* 2H-stacked MoSe2 (P63/mmc) in which carbon substitutes for 2.08% of the selenium atoms (impurity density 6.7×10²⁰ cm⁻³), bulk layered crystal, periodic array of neutral dopants, at the undoped r2SCAN+rVV10 lattice, no spin-orbit coupling: LAK on r2SCAN+rVV10 geometries (remark: not checked against measurements) ΔE_VBM (doped minus undoped, host cores aligned) -0.136 eV, VBM spectral weight 80 %, fraction of the valence band edge state on carbon 2.8 %, CBM energy of the doped crystal relative to the pristine CBM, after alignment at the host cores -0.006 eV, unfolded spectral weight of the conduction band minimum 91 %, percentage contribution of carbon to the conduction band minimum (CBM) 1.5 %
* F in fcc Al (at the Σ3 (111)[1-10] coherent twin STGB), 1.21 solute atoms per nm²: RPBE (remark: the same calculation in r2SCAN missed its lab check; the solute's site lies off the boundary plane) strongest-binding-site segregation energy, relative to the most stable site in bulk Al (negative if bound) -0.04 eV
* aminated monoclinic HfO2(001), with 3.8 bridging NH2 and 3.8 bridging OH per nm², reacted hexafluorobutadiene (split into C4F5 (on O) and F (on Hf)), coverage 0.95 per nm²: r2SCAN on r2SCAN+rVV10 geometries (remark: the surface is metastable, as it has a lower form; other products may be lower) ΔE_vac (adsorbate-covered minus adsorbate-free surface) 0.68 eV
* dissociation of adsorbed N2O into adsorbed NO and N on the Ir(111) surface precovered with 1.9 MeCp ligands per nm², 1.61 nm² cell: r2SCAN+rVV10//rev-vdW-DF2 (remark: not checked against measurements) reaction energy for separately adsorbed reactants and products -1.11 eV
* fragmentation of surface-bound SiH3N(CH3)2 into N(CH3)2 and SiH3 adsorbates on Si-terminated NiSi2(111) after preadsorption of 8.7 × 10¹⁴ Cl atoms/cm², 1.15 nm² cell: RPBE//rev-vdW-DF2 (remark: the surface itself rearranges; it binds differently on the clean surface; the clean surface's value is doubtful) ΔΔE_TS (covered − clean, each vs. gas phase) 4.21 eV
* InP, As on the In site (As_In), charge +1, spin 1/2, about Td symmetry, nucleus: P with 1 As at 2.47 Å and 3 In at 2.60 Å, with the most spin, mean of 4 alike: HSE06 net spin within the atom's Voronoi cell 0.177 electrons, spin-up minus spin-down s occupation in the atom's PAW sphere 0.013 electrons, l = 1 component of the spin population in the atom's PAW sphere 0.088 electrons
* SiH2Cl2* → SiHCl2* + H* on Si-terminated Mo3Si(110) with 8.9 Si/nm² preadsorbed, 1.35 nm² cell: RPBE//rev-vdW-DF2 reverse activation barrier from the separately adsorbed products 1.49 eV, apparent activation barrier, referenced to the gas-phase reactant 0.83 eV
* 8-formula-unit perovskite SrHfO3 cell containing 2 Bi in place of Sr and 1 vacant Sr site, lowest arrangement found, stress-free, space group Pm, pseudocubic axes a ≤ b ≤ c, single domain at 0 K and fixed strain: LDA (remark: not checked against measurements; the cell is polar, so this may be a frozen ferroelectric's response) effective k value along a over ±1 MV/cm 40.8, field-induced polarization along a at 1 MV/cm 3.52 μC/cm2, energy-storage density W at E = 1 MV/cm (E ∥ a) 1.76 J/cm³
* monoclinic Ga2O3, Zn–Zr defect pair (Zn_Ga–Zr_Ga), in its lowest form at each charge: HSE06 (remark: not checked against measurements) formation energy change ΔE_form of the defect in charge state 0 for a -1.5% hydrostatic change in cell volume 207 meV, formation energy change ΔE_form of the defect in charge state 0 for a +1.5% hydrostatic change in cell volume -204 meV, formation enthalpy change of the defect in charge state 0 with -2% equibiaxial strain in the (001) plane 362 meV, formation enthalpy change of the defect in charge state 0 with +2% equibiaxial strain in the (001) plane -381 meV, strain-induced shift in formation energy for charge state q = 0, uniaxial stress along [100], ε = -1% 44 meV, strain-induced shift in formation energy for charge state q = 0, uniaxial stress along [100], ε = +1% -43 meV
* N out-diffusion at the stepped Rh(211) surface, the most weakly bound atom of an adsorbed layer of 9.9 N atoms/nm² (7 per cell), with the others left on the surface, from its most stable site up to 2.15 Å deep to that on the surface: r2SCAN+rVV10 + harmonic transition-state theory on rescaled rev-vdW-DF2 geometries and vibrations (remark: not checked against measurements; the slab may have a lower magnetic state; a whole plane shifted sideways, so it may depend on the slab's size) log10 of the rate coefficient in 1/s at 200 °C 4.7, log10 of the rate coefficient in 1/s at 300 °C 6.2, log10 of the rate coefficient in 1/s at 400 °C 7.2
* amorphous Ru80P20 with one added Be atom, relaxed from the largest voids, mean over sites: r2SCAN (remark: this method missed its lab check; a learned potential made the glass; single hops understate the barrier to diffusion) smallest single-jump activation barrier 1.13 eV
* a-Si3N4 with F and NH (rearranged structure), one impact of a neutral 50 eV Ar atom, incident at 30° from the normal, on a line that passes 0.63 Å from N 1.0 Å below the top and 1.27 Å from H 0.8 Å below the top, slab at 0 K, depths below the host's highest atom, negative above it: r2SCAN molecular dynamics (remark: the slab is thin for this impact; one trajectory, not a mean; a learned potential made the glass) projectile depth after 0.8 fs -3.24 angstrom, projectile depth after 5 fs -2.68 angstrom, projectile depth after 9.2 fs -2.12 angstrom, projectile depth after 13.4 fs -1.56 angstrom, projectile depth after 17.7 fs -1.01 angstrom, projectile depth after 22.2 fs -0.48 angstrom
* bare W(110) surface, band of the N-H stretch of NH bonded to C and two W (one mode per cell) at the reacting site after the step aniline → NHPh* + H* (aniline dissociates at a bond to H), 1.1 nm² cell: PBEsol (remark: the product may have lower forms) avg. bond length (stretching bonds) 1.027 angstrom
* non-crystalline In-Zn oxide of metal composition In:Zn = 2:1, nearest metal to an H on metal at interstitial H (charge -1): HSE06 on r2SCAN geometries (remark: such values missed their lab check, which had only other elements; a learned potential made the glass; some sites aren't minima in HSE06; some sites include a lasting rearrangement of the glass; most sites probably have a lower form) average absolute ¹¹⁵In quadrupole coupling constant C_Q over 17 sites occupied by In 260 MHz, min abs(C_Q) for ¹¹⁵In over 17 sites where that atom is In 158 MHz, ¹¹⁵In nuclear quadrupole coupling constant C_Q (absolute value, maximum over 17 indium sites) 418 MHz, standard deviation (1σ) of the magnitude of the ¹¹⁵In quadrupolar coupling constant C_Q over 17 In sites 79 MHz, mean magnitude of the nuclear quadrupole coupling constant C_Q of ¹¹⁵In over the 3 sites bonded to 4 O and 1 H 285 MHz, mean magnitude of the nuclear quadrupole coupling constant C_Q of ¹¹⁵In over the 14 sites bonded to 5 O and 1 H 255 MHz
* Al2O3-covered Al0.25Ga0.75N(0001), Al atom (bonded to 1 O at 1.77 Å, 1 F at 1.79 Å and 2 N at 1.86 to 1.89 Å; bonded to the added F; 0.6 Å into the Al0.25Ga0.75N from the interface at the Ga face (0001) of Al0.25Ga0.75N) at an N vacancy with added F (charge 0; 0.6 Å into the Al0.25Ga0.75N from the interface at the Ga face (0001) of Al0.25Ga0.75N) in a stack: HSE06 ΔSCF (remark: atoms' shifts narrowly missed their lab check; one small model of the interface; the glass has partly ordered; the frozen core made Al's shifts 12% off in test molecules) Al 2p CLS vs. the same atom with the defect absent 0.76 eV
* hydroxylated MgO(111) slab bearing 13.1 bridging OH per nm², etch step *Mg + *OH + HF(g) + H2O(g) → *Mg-F + H2O(g) + H2O(g) (HF turning OH into H2O, with H2O as the proton's relay), 0.91 nm² cell: rev-vdW-DF2//r2SCAN+rVV10 (remark: not checked against measurements) ΔE_ads of the co-adsorbed reactant pair (negative if favorable) -1.21 eV, energy of reaction for infinitely separated reactants and products -0.92 eV
* gaseous ScCl2(OtBu), name: (tert-butoxo)dichloroscandium: ωB97M-V//ωB97X-D3(BJ) contribution of scandium 3d atomic orbitals to the molecular orbital holding the excess electron in the relaxed anion 56 %, contribution of scandium 4s atomic orbitals to the molecular orbital holding the excess electron in the relaxed anion 29 %, excess-electron orbital weight outside the occupied free-atom shells (relaxed anion) 14 %, excess-electron orbital RMS radius (optimised anion) 1.7 angstrom
* α-quartz SiO2 in P3_221, Tc on the Si site (Tc_Si), charge 0, spin 1/2, about C2 symmetry, nucleus: Tc with 4 O at 1.85 to 1.86 Å, part of the defect and with the most spin: DD-PBE0 on HSE06 geometries (remark: transition-metal guests' couplings missed their lab check; the ground state is unsure; the orbital term is left out, and may be large) isotropic hyperfine coupling constant a_iso of ⁹⁹Tc -545 MHz, technetium-99 anisotropic hyperfine coupling b (A∥ = a + 2b) -135 MHz
* an O vacancy near the interface of SiO2 on relaxed Si0.25Ge0.75(001), 0.1 Å into the Si0.25Ge0.75 from interface 1, total charge 0, reaction: Si-Si + H2 → Si-H + H-Si: r2SCAN+rVV10 (remark: one path at one site in one model; may include a change elsewhere in the stack; the reactants have a lower arrangement; not checked against measurements) initial-state energy, EIS, with the lone neutral site and H2 in the gas phase as the energy zero 0.04 eV
* bare Cu(111), Hf atom (bonded to 4 N, and to Cu of the surface) of intact adsorbed Hf(NEtMe)4, coverage 0.67 per nm²: r2SCAN ΔSCF on r2SCAN+rVV10 geometries (remark: not checked against measurements; less sure for a transition metal in a compound) core-level Hf 4f7/2 binding-energy shift (relative to Hf bonded to 4 N in gaseous Hf(NEtMe)4, after adding the adsorbate-free surface's work function) 0.32 eV, initial-state part of the Hf 4f7/2 shift (relative to Hf bonded to 4 N in gaseous Hf(NEtMe)4, after adding the adsorbate-free surface's work function) 2.14 eV, final-state (screening) part of the Hf 4f7/2 shift (relative to Hf bonded to 4 N in gaseous Hf(NEtMe)4, after adding the adsorbate-free surface's work function) -1.82 eV
* zircon (ZrSiO4), missing O atom (v_O), charge +1, spin 1/2, about Cs symmetry, nucleus: Zr with 7 O at 2.03 to 2.27 Å, 3.78 Å from the atom with the most spin: r2SCAN on HSE06 geometries (remark: this charge is never the stable one; the isotropic part is numerically unsure by about 3 MHz; the isotropic part lacks core polarization; in a test radical the isotropic part was over 25% off the all-electron value) ⁹¹Zr Fermi contact term A_iso -9.14 MHz
* oxidative addition RhCl(PF3)(g) + CH3OH(g) → RhH(CH3O)Cl(PF3)(g): r2SCAN-D4//ωB97X-D3(BJ) (remark: the same calculation in ωB97M-V missed its lab check on activation energies) 298 K activation enthalpy for the singlet channel measured from the separated-reactant asymptote -34.0 kJ mol⁻¹
* InAs in F-43m, in shear on (111) along [-1-12], other stresses relaxed: HSE06 on r2SCAN geometries (remark: on a coarse k-mesh that may miss the band edges) Eg at σ_max(r2SCAN) 0.00 eV
* GaSb in F-43m, magnesium on the gallium sublattice at the Sb-core 30° Shockley partial dislocation, Burgers vector 1/6⟨112⟩, line along ⟨110⟩, glide plane (111), core structure: glide set, with its core atoms paired along the line, one defect per 17.3 Å of line: dielectric-dependent r2SCAN hybrid on r2SCAN geometries (remark: the same calculation in r2SCAN missed its lab check in Si; includes the potential of a charged line, which depends on the cell; an electronic state is unsure) defect–dislocation interaction energy at defect charge q = -1, with attraction counted as positive 0.48 eV
* non-crystalline Ga-Zn oxide of metal composition Ga:Zn = 1:2, O atom (bonded to 1 Ga and 2 Zn at 1.83 to 1.96 Å) (the higher in coupling of 2 such), defect-free, quenched sample 7: HSE06 on r2SCAN geometries (remark: such values missed their lab check; a learned potential made the glass) ¹⁷O quadrupolar coupling constant C_Q 4.97 MHz
* solid Bi(O2CCF3)3, molecules joined by long bonds, space group P21/c, 4 formula units per primitive cell: rev-vdW-DF2 (remark: this method missed its lab check on differences between like compounds) zero-point energy change on sublimation -2.1 kJ mol⁻¹
* In4AsP3 in P-43m, interstitial Pd, an ordered alloy: DD-RSH-CAM (remark: a lower state may be missing; less sure for a partly filled d or f shell; this method missed its lab check) (+1/0) donor level above the valence band 0.15 eV, (+1/0) donor level below the conduction band 1.02 eV
* wurtzite AlN in P63mc, B on Al's site next to a vacancy of N, charge +1, Cs symmetry, local vibrational mode: the 2nd highest of 2: r2SCAN (remark: may lie within the host's longitudinal optical band) fractional contribution of the defect's boron atom to the kinetic energy of the mode 0.58, normalized kinetic energy distribution (KED) weight in the mode for a neighboring N atom 1.54 Å away from the defect's B 0.11, fraction of the mode's kinetic energy on an N atom 1.53 Å from the defect's B (larger fraction of 2 such atoms) 0.11, fraction of the mode's kinetic energy on an N atom 1.53 Å from the defect's B (smaller fraction of 2 such atoms) 0.03, tilt of the defect B atom's oscillation direction away from the c-axis 36 degrees
* non-crystalline In-Zn oxide of metal composition In:Zn = 1:2, O atom (bonded to 1 In and 3 Zn at 1.97 to 2.19 Å), defect-free, quenched sample 3: HSE06 on r2SCAN geometries (remark: such values missed their lab check; a learned potential made the glass) ¹⁷O quadrupolar coupling constant C_Q -2.38 MHz
* bare m-ZrO2(-111) surface, surface Zr atom (bonded to 6 O, and to O of the adsorbate; 1.1 Å below the adsorbate-free surface's top heavy atom) beside reacted SOCl2 (split into ClOS (on O and Zr) and Cl (on Zr)), coverage 0.75 per nm²: r2SCAN ΔSCF on r2SCAN+rVV10 geometries (remark: its lab check passed, but had no case like this; its calibration, in a metal, may not carry over; other products may be lower; less sure for a transition metal in a compound) EB(Zr 3d5/2) (adsorbate-free surface E_vac = 0, calibrated to one experimental line) 186.93 eV
* amorphous multicomponent oxide with In, Ga and Zn cations in a mole ratio of 3:1:2, O atom (bonded to 2 In, 1 Ga and 1 Zn; 3.56 Å from the defect) at an O vacancy (charge +2; the missing O was bonded to 4 In; nearest metals In at 2.3 Å, In at 2.4 Å, In at 2.5 Å, In at 2.6 Å and Ga at 3.5 Å): r2SCAN (remark: such values missed their lab check; a learned potential made the glass) ¹⁷O quadrupolar coupling constant C_Q 2.89 MHz, η (EFG) 0.56
* W substituting for Sc at the Σ3 (112)[1-10] symmetric tilt grain boundary of L1₂ Al3Sc, 0.61 solute atoms per nm²: PBEsol + Landauer transport (remark: the same calculation in r2SCAN missed its lab check on pure metals' clean boundaries; may not be converged) solute contribution to the specific grain boundary resistance 0.12 fΩ m², AR 1.85 fΩ m², mean probability of electron backscattering at the interface 51.1 %, Landauer conductance per unit area 0.2758 ×10¹⁵ S/m²